Calculated properties

| Compound | Case | Method | Remark | IR band strength gained per cell, quoted for a single line with the same peak height [km/mol] |
|---|---|---|---|---|
| H/Si(100)-(2×1) at 1 ML coverage (one H on each dimerized Si) | gain peak (mostly the scissor of BH2 bonded to B) in the infrared difference spectrum (after less before, reacting groups only, field normal to the surface, 20 cm-1 line width) of the step Si-H* + B2H6 → Si-B2H5* + H2, 1.2 nm² surface cell | r2SCAN+rVV10 | not checked against measurements; the product may have lower forms | 5.2 |
| α-cristobalite SiO₂(101) slab bearing 4.9 single silanols (≡Si-OH) per square nanometer of surface | gain peak (mostly the O-H stretch of hydrogen-bonded OH bonded to Si) in the infrared difference spectrum (after less before, reacting groups only, field normal to the surface, 20 cm-1 line width) of the step O-H* + SiMe3(NEt2) → O-SiMe2(NEt2)* + CH4, 1.6 nm² surface cell | r2SCAN+rVV10 | not checked against measurements; the product may have lower forms | 1100 |
| Mo(110) with a (2×1) half-layer of O in threefold hollows | gain peak (mostly the N-H stretch of NH bonded to two Mo and N) in the infrared difference spectrum (after less before, reacting groups only, field normal to the surface, 20 cm-1 line width) of the step N2H4 → NHNH2* + H* (N2H4 dissociates at a bond to H), 1.1 nm² surface cell | r2SCAN+rVV10 | not checked against measurements; the product may have lower forms | 2.4 |
| bare AlN(10-10) | gain peak (mostly the symmetric C-H stretch of CH3 bonded to N) in the infrared difference spectrum (after less before, reacting groups only, field normal to the surface, 20 cm-1 line width) of the step Hf(NMe2)4 → Hf(NMe2)3* + NMe2*, 0.9 nm² cell | r2SCAN+rVV10 | not checked against measurements; the product may have lower forms | 76 |
| amorphous InGaZnO₄ slab bearing 6.9 OH per square nanometer of surface | gain peak (mostly the O-H stretch of hydrogen-bonded OH bonded to In and Zn) in the infrared difference spectrum (after less before, reacting groups only, field normal to the surface, 20 cm-1 line width) of the step O-H* + O-AlMe2* → (O)2AlMe* + CH4 (earlier: AlMe3 monomer binds at O-H and loses Me as CH4), 1.2 nm² surface cell | r2SCAN+rVV10 | not checked against measurements; one small patch, and a learned potential made the glass; noisy force constants; the product may have lower forms | 8.5 |
| pristine Rh(111) | gain peak (mostly the Si-H stretch of SiH bonded to three Rh) in the infrared difference spectrum (after less before, reacting groups only, field normal to the surface, 20 cm-1 line width) of the step SiH2Cl* → SiH2* + Cl* (earlier: SiH2Cl2 dissociates at its bond to Cl), 1.0 nm² surface cell | r2SCAN+rVV10 | not checked against measurements; the product may have lower forms | 31 |
| bare hexagonal La₂O₃(0001) | gain peak (mostly the antisymmetric deformation of CH3 bonded to Si; the lower in wavenumber of 2 such) in the infrared difference spectrum (after less before, reacting groups only, field normal to the surface, 20 cm-1 line width) of the step SiMe3(NMe2) → SiMe3* + NMe2*, 1.2 nm² surface cell | r2SCAN+rVV10 | not checked against measurements; the product may have lower forms | 1.5 |
| bare β-Si3N4(0001) | gain peak (mostly the antisymmetric C-H stretch of CH3 bonded to N; the higher in wavenumber of 2 such) in the infrared difference spectrum (after less before, reacting groups only, field normal to the surface, 20 cm-1 line width) of the step SiMe3(NMe2) → SiMe3* + NMe2*, 1.5 nm² cell | r2SCAN+rVV10 | not checked against measurements; the product may have lower forms | 9.4 |